Simulation summary

tetragonal NiAu$_{8}$ (space group I4/mmm) / SOGGA / V/N: 16.0 Å^3/atom
tetragonal SrMgPtGe$_{2}$ (space group I$\bar{4}$m2) / r²SCAN+SOC / calculated energy band gap: 0.00 eV
tetragonal BaMgO$_{2}$ (space group P4/mmm) / MACE-MPA-0 (machine-learned potential) / V/N: 17.3 Å^3/atom
triclinic AuBr$_{3}$ (space group P$\bar{1}$) / r²SCAN+D3(BJ) (remark: without LO-TO splitting) / ω$_{max}$(Γ): 251 cm-1
half-Heusler CuMgBi (space group F-43m), at 3 GPa / DFT (LDA) / V/N: 20.0 Å^3/atom
InAl3BAs5 (space group R3m) / PET-OMat-S (machine-learned potential) / elastic modulus C$_{44}$: 32.18 GPa / Poisson's ratio (Voigt–Reuss–Hill average): 0.275 / hardness (Vickers, empirical estimate): 5.358 GPa / polycrystalline longitudinal elastic wave velocity v$_{l}$: 5.194 km/s / S-wave velocity of the polycrystalline material: 2.894 km/s / elastic Debye temperature θ$_{D}$: 338.4 K
orthorhombic Pb$_{2}$Sn$_{2}$SSe$_{3}$ (space group Pmm2) / DFT-r2SCAN / heat of formation: -0.53 eV/atom
monoclinic Mg$_{2}$ZrO$_{4}$ (space group C2/m) / DFT-PBEsol / static dielectric constant ε$_{0}$: 14.7